compound & symmetry & system & functional & remark & result & observed \\
\hline
Cd2HfZrN4 & P2/m, #10 & on the lattice of Mg2HfZrN4 & HISS+SOC & - & theoretical band gap 3.39 eV & - \\
Ca3STe2 & P-3m1, #164 & - & r2SCAN meta-GGA & - & volume 29.1 Å³/atom & - \\
CdSiO3 & Pmma & - & r2SCAN+rVV10 & - & formation energy -2.23 eV/atom & CdSiO3 (monoclinic, P21/c): formation enthalpy = -1189 kJ/mol (298 K) \\
Pt2Pd2Fe5 & C2/m, #12 & - & EAM (force field) & without LO-TO splitting & highest zone-center phonon frequency 247 cm-1 & - \\
Ru5Al6 & Immm, #71 & - & BEEF-vdW & - & volume 14.6 Å³/atom & - \\
Hf3RhNi2Al3 & P-62m & - & DFT (PBEsol) & - & formation energy -0.69 eV/atom & - \\
YLuZr6Cu4 & I4mm & - & MACE-MPA-0 (machine-learned potential) & - & bulk modulus 85 GPa & - \\
SnSiO4 & P321 & - & DFT (PBEsol) & - & volume 19.4 Å³/atom & - \\